1. Ti₁ on 3% biaxially strained (tensile) monolayer WS2: transition-state theory on PBEsol with r2SCAN+rVV10's prefactor (remark: the same calculation in r2SCAN+rVV10 missed its lab check on barriers; a closer site of lower spin may have been missed) hopping rate per path in the easiest direction at 25 °C 93 s⁻¹, hopping rate per path in the easiest direction at 100 °C 14000 s⁻¹, hopping rate per path in the easiest direction at 250 °C 4e+06 s⁻¹, hopping rate per path in the easiest direction at 400 °C 9.4e+07 s⁻¹